Calculated properties

vdW-DF3-opt2 gives triclinic Cu2InS3ScTe (P1) (remark: doubtful: the cell and its end members may not have kept one structure) a ΔH_mix relative to Cu2In2S3Te (C2) and Cu2Sc2S3Te (C2) of 41.57 meV/atom.